Simulation summary

- HfO₂ with the monoclinic P21/c structure, Ni acceptors on 6.25% of the cation sublattice, O-site vacancies (3.12%) providing charge compensation, σ = 0, single SQS configuration, Hf₃₀Ni₂O₆₂: r2SCAN+rVV10 crystal density 9.819 g/cm³, effective frequency of the polar lattice vibrations 347 cm-1
- solid Zr2(C6H18N4Si)2(NMe2)4 (C6H18N4Si has SMILES CN(C)[Si]([N-2])(N(C)C)N(C)C), crystal of discrete molecules packed in C2/c, 2 f.u. in the primitive cell: rev-vdW-DF2 calculated density 1.394 g/cm³, unique-axis lattice constant 12.743 angstrom, wavenumber of the softest optical mode at Γ 22 cm-1
- TaSi₂ (P6₂22), randomly placed Si atoms on Ta sites, 10% of Ta sites, equivalent to 3.2 per 100 total lattice sites: DFT (PBEsol) (remark: many defects may have changed form on relaxing) crystal density 8.58 g/cm³, (V − V_perfect)/V_perfect at equal number of lattice sites (uncertainty ≥ 0.5 pp) 0.3 %
- HfO₂ with the monoclinic P21/c structure, Ca acceptors on 3.12% of the cation sublattice, O-site vacancies (1.56%) providing charge compensation, epitaxially strained to the (111) plane of the polar phase at 0% biaxial strain, in its own lowest-energy orientation, single Hf₃₁CaO₆₃ SQS: r2SCAN+rVV10 (remark: the monoclinic phase is strongly distorted) crystal density 9.761 g/cm³, effective frequency of the polar lattice vibrations 266 cm-1